Computed values

1. Ga2AlAs3 [I-4m2, #119]: DFT-PBEsol cell volume per atom 22.7 Å3/atom
2. Mg3ZnO4 [Cmmm, #65]: HSE06@PBE computed band gap E_g 5.29 eV